Calculated properties

ZnSnO3 [C2/m], (100) surface, 12.6 Å film; PBEsol (remark: doubtful: it includes the strain energy of another functional's geometry); surface energy per unit area 0.8 J/m²
tetragonal CoAgAl2 [P4/mmm, tetragonal]; LDA; density of states within about 0.2 eV of the Fermi energy 0.464 states/eV per atom; ⟨vF⟩ 5.066 10⁵ m/s; near-EF spin polarization -4.08 %; largest on-site spin moment 0.365 μ_B